Simulation summary

According to r2SCAN+D4, C3H12GaN [R3m] (at 6 GPa) (remark: doubtful) has an electron effective mass of 1.59 electron masses. According to HSE06, Au8Li [I4/mmm, tetragonal] has a formation energy of -0.15 eV per atom. According to HSE06, K5PdAgO2 [P4/mmm, tetragonal] has a volume of 29.6 Å³ per atom. At the PBEsol+DMFT level, Pb3Nb2TiO9 [P-3m1, trigonal] shows a largest lasting moment of a d shell in the paramagnet of 0.219 μB, a largest instantaneous moment of a d shell of 1.473 μB and a mass enhancement of the quasiparticles of 1.239. According to WC, Na2AuBi [Cmcm, orthorhombic] has a volume of 26.2 Å³ per atom. According to r²SCAN, ordered Sn0.5Si0.5P [I-42d, tetragonal] (lattice fixed to that of ZnSiP2) has a mean distance to the nearest neighbour of 2.228 Å and a mean distance from the Sn site to its 4 nearest neighbours of 2.508 Å. At the rVV10 level, Sr3In2O4Te2 [R-3m, rhombohedral] shows a formation energy of -1.76 eV per atom. According to PET-OMat-S (machine-learned potential), Pd4InSn2Sb [Pmm2, orthorhombic] has a volume of 19.5 Å³ per atom. At the PBEsol level, MnGe3S2Te2 [R-3m, rhombohedral] shows a volume of 21.6 Å³ per atom. At the PBEsol level, In2AlAs3 [Cm, monoclinic] shows a density of 5.062 g/cm³, a mean distance to the nearest neighbour of 2.543 Å, a lattice constant a of 15.58 Å, a lattice constant b of 4.201 Å, a lattice constant c of 10.03 Å and a β of the conventional cell of 105.8 °. According to r²SCAN, Ca2Cu3AlPb4 [P-4m2, tetragonal] has a density of 8.008 g/cm³, a mean distance to the nearest neighbour of 2.821 Å, a lattice constant a of 4.456 Å, a lattice constant c of 11.77 Å and a mean distance from the Pb site to its first shell of neighbours of 2.752 Å. At the r2SCAN+D3(BJ) level, C14H8S2 [P2_1/c, monoclinic] (at a pressure of 8 GPa) shows a hole mass (harmonic mean over directions) of 1.216 m_e.